At the LDA on r²SCAN+rVV10 geometries level, a vacuum-separated ZrO2 (111) slab containing 2 cation layers and constructed from the monoclinic structure (space group P21/c) (with 4 × (O replaced by 2 F) on each face per 49 Å² cell) (remark: not checked against measurements) shows a surface energy (mean of both faces, relative to the crystal and free HF and H2O at 0 K) of -0.87 J/m², an energy relative to the bulk monoclinic (P21/c) phase and free HF and H2O at 0 K of -672.3 meV per cation, an energy change from the bare film (per O replaced by 2 F, taking up HF and giving off H2O, negative if favorable) of -1.824 eV and a magnitude of the difference between its faces' vacuum levels of 0.00 eV.

At the r²SCAN on r²SCAN+rVV10 geometries level, a free-standing wurtzite (P6_3mc) AlN(10-10) slab with 3 cation layers (bare) (remark: not checked against measurements; it may have no barrier to the lower form; only metastable) shows a surface energy (mean of both faces) of 2.42 J/m², an energy relative to the bulk wurtzite (P63mc) phase of 777.2 meV per cation and a magnitude of the difference between its faces' vacuum levels of 0.01 eV.

According to r²SCAN+rVV10//rev-vdW-DF2, the (110) surface of PtAl2 (Fm-3m) (remark: not checked against measurements) has a surface energy of 1.68 J/m².

At the HSE06 on r²SCAN+rVV10 geometries level, a polar o-phase (Pca21) Hf0.5Zr0.5O2 (011) film with 6 layers of metal ions and vacuum on both sides (polar axis c, Hf and Zr in alternate planes, with 3 H2O taken up on each face and 1 × (H⁺ taken off on the positive face and H⁺ added on the negative face) per 37 Å² cell) (remark: not checked against measurements) shows a surface energy (mean of both faces, relative to the crystal and free H2O at 0 K) of -0.09 J/m², an energy relative to the bulk monoclinic (P21/c) phase and free H2O at 0 K of 33.5 meV per cation, an energy of the crystal that it was cut from relative to the bulk monoclinic (P21/c) phase of 66.5 meV per cation and an energy change from the bare film (per cell, taking up H2O, negative if favorable) of -8.461 eV.